{"compound": "V3Sn", "space_group": "Cmcm", "system": "(010) slab", "method": "r²SCAN", "work function φ [eV]": 4.72}